LaAuAl4Si2 in R-3m, rhombohedral
functional: DFT (r2SCAN)
Im ε_inter at ħω = 3 eV: 16
Im ε_inter at ħω = 5 eV: 8.9

Cs2USb2S6 in C2/m, monoclinic
functional: hybrid DFT (HSE06)
calculated energy gap: 1.69 eV

Cs2Pd(CO3)2 in C2/m, monoclinic
functional: DFT (r2SCAN)
main component V_zz of the EFG tensor at Cs: -3.49 ×10²¹ V/m²
asymmetry parameter of the electric field gradient at Cs: 0.25
magnitude of C_Q(Cs): 0.290 MHz
highest ν_NQR(Cs): 0.062 MHz
main component V_zz of the EFG tensor at C: 2.91 ×10²¹ V/m²
asymmetry parameter of the electric field gradient at C: 0.41

Hg2NpBr4 in P-1
functional: r²SCAN+U
distance to the convex hull: 52 meV per atom
ρ: 6.61 g/cm^3

Ca3Ga4O9 in Cmm2, orthorhombic
functional: DFT (r2SCAN)
average net Bader charge per Ca atom: 1.62 e
average net Bader charge per Ga atom: 1.88 e
average net Bader charge per O atom: -1.38 e

WPd6Pt in Amm2
functional: DFT (r2SCAN)
enthalpy of formation: -0.06 eV atom⁻¹

Tl2MnSb2Se6 in C2/m, monoclinic
functional: r²SCAN+rVV10
D(E_F): 0.44 per eV per atom

Co2RhIr2 in Cmmm, orthorhombic
functional: DFT (r2SCAN)
shortest Co–Co distance: 2.30 angstrom
minimum Co–Rh interatomic distance: 2.50 angstrom
minimum Co–Ir interatomic distance: 2.63 angstrom

HfAuZn in P63/mmc, hexagonal
functional: DFT (r2SCAN)
average net Bader charge per Hf atom: 1.46 e
average net Bader charge per Au atom: -1.47 e
average net Bader charge per Zn atom: 0.02 e

C14 TiCr2 in P63/mmc
functional: DFT (r2SCAN)
main component V_zz of the EFG tensor at Ti: 0.69 ×10²¹ V/m²
asymmetry parameter of the electric field gradient at Ti: 0.00
magnitude of C_Q(Ti): 4.10 MHz
highest ν_NQR(Ti): 0.880 MHz

pseudowollastonite-type SrGeO3
functional: r²SCAN shifted to the HSE06 gap
direct optical absorption onset E_onset at 1 μm⁻¹: 5.53 eV
calculated E_onset − E_g: 0.25 eV
direct optical absorption onset E_onset at 10 μm⁻¹: 6.27 eV
optical absorption coefficient for vertical transitions at a wavelength of 589 nm: 0.00 per μm
η_max of an ideal 0.5 μm thick solar cell (direct transitions only): 0.0 %

Fe4Co5 in I4/mmm, tetragonal
functional: DFT (r2SCAN)
Fe local moment: 2.96 μB

Ca2Ag2Ge in C2/c, monoclinic
functional: DFT (r2SCAN)
calcium 3d density of states at the Fermi energy per eV per calcium atom: 0.18
silver 4d density of states at the Fermi energy per eV per silver atom: 0.018
germanium 4s density of states at the Fermi energy per eV per germanium atom: 0.026
germanium 4p density of states at the Fermi energy per eV per germanium atom: 0.19

CaLa3Pd12 in P4/mmm, tetragonal
functional: DFT (r2SCAN)
lightness (L*): 75
redness (a*): -3
b* coordinate in CIELAB colour space: 1
metric chroma C*_ab: 3

Na2CdMnCl6 in R3, rhombohedral
functional: r²SCAN+U
hole effective mass m_h* in the (001) plane: 1.8 mₑ
m_h* (∥ c): 1.3 mₑ

K2LiIn3I6 in C2/m
functional: r²SCAN+rVV10
enthalpy of formation: -1.00 eV atom⁻¹

Ag2W2O7 in P-1
functional: DFT (r2SCAN)
electron density-of-states effective mass: 3.1 mₑ
effective density of states in the conduction band at room temperature: 1.4e+20 cm⁻³
spacing of the two lowest CBs: 0.68 eV
hole mass: 2.7 mₑ
density-of-states mass m_d* for holes: 4.5 mₑ
valence-band effective DOS at room temperature: 2.4e+20 cm⁻³

MgHfPd in P4/nmm, tetragonal
functional: DFT (r2SCAN)
absorption cross section per unit volume of a small sphere in water from 400 to 700 nm: 14 μm²/μm³
absorption cross section per unit volume of a small sphere in water from 700 to 1350 nm: 6.9 μm²/μm³

Li2AgAsSe4 in I-4, tetragonal
functional: r²SCAN+rVV10
electron band mass: 1.10 mₑ

DyRhIn in P-62m, hexagonal
functional: DFT (r2SCAN)
reflection dip wavelength λ_dip: 610 nm
dip reflectivity R_dip: 45 %

ScV6Ge6 in P6/mmm, hexagonal
functional: DFT (r2SCAN)
main component V_zz of the EFG tensor at Sc: -1.72 ×10²¹ V/m²
asymmetry parameter of the electric field gradient at Sc: 0.00
magnitude of C_Q(Sc): 9.15 MHz
highest ν_NQR(Sc): 1.96 MHz
main component V_zz of the EFG tensor at V: -6.19 ×10²¹ V/m²
asymmetry parameter of the electric field gradient at V: 0.75

CaNb3Se6 in P63/mcm, hexagonal
functional: DFT (r2SCAN)
remark: metallic, and in good metals electrons carry most of the heat
bulk modulus divided by modulus of rigidity: 1.56
longitudinal sound velocity v_L: 4.39 km s⁻¹
transverse sound velocity: 2.58 km s⁻¹
average sound velocity: 2.86 km s⁻¹
θ_D: 297 K
minimum lattice thermal conductivity κ_min: 0.64 W/(m·K)

Hf2FeZn in P4/mmm, tetragonal
functional: DFT (r2SCAN)
enthalpy of formation: -0.17 eV atom⁻¹

Zn2Sn2As3N in C2, monoclinic
functional: DFT (r2SCAN)
elastic stiffness C46: 1.2 GPa

Zr2MnRu in Fm-3m, cubic
functional: r²SCAN + spin-orbit coupling
Zr orbital magnetic moment (spin quantization axis along a): -0.014 μB
Mn orbital magnetic moment (spin quantization axis along a): 0.005 μB
Ru orbital magnetic moment (spin quantization axis along a): 0.018 μB

YAgZnGa2 in I-4m2, tetragonal
functional: DFT (r2SCAN)
average net Bader charge per Y atom: 1.69 e
average net Bader charge per Ag atom: -0.61 e
average net Bader charge per Zn atom: -0.07 e
average net Bader charge per Ga atom: -0.50 e

Sc4Rh2PtZn in R-3m
functional: DFT (r2SCAN)
Zn 3d orbital occupancy per atom: 9.9
normalized first moment of the occupied Zn 3d projected density of states about E_F: -7.55 eV

Cs2SnH4F10 in P21/c
functional: DFT (r2SCAN)
H 1s orbital occupancy per atom: 0.3
H 1s-band center vs. VBM (occupied states): -4.64 eV
F 2p orbital occupancy per atom: 5.6
F 2p-band center vs. VBM (occupied states): -1.11 eV

MgCoCrS4 in Imma, orthorhombic
functional: hybrid DFT (HSE06)
calculated direct gap E_g^dir: 2.00 eV

ZnMnCl4 in P2/m, monoclinic
functional: r²SCAN+U+rVV10
maximum spin moment within an atomic sphere: 4.48 μB

Ca2Pt3AuSn4 in P-4m2, tetragonal
functional: DFT (r2SCAN)
unscreened Drude plasma energy: 4.84 eV
minimum unscreened ħω_p over polarizations: 3.03 eV
lowest volume plasmon energy E_p: 12.24 eV
plasmonic quality factor −ε_1/ε_2 at 633 nm: 0.58
absorptance averaged over the solar spectrum in the opaque limit: 35 %
luminous transmittance of a 10 nm thick film: 34 %

SrLa2Cu2O6 in I4/mmm, tetragonal
functional: r²SCAN+U
magnitude of C_Q(La): 94.1 MHz
highest ν_NQR(La): 20.2 MHz
main component V_zz of the EFG tensor at Cu: -9.40 ×10²¹ V/m²
asymmetry parameter of the electric field gradient at Cu: 0.00
magnitude of C_Q(Cu): 50.0 MHz
highest ν_NQR(Cu): 25.0 MHz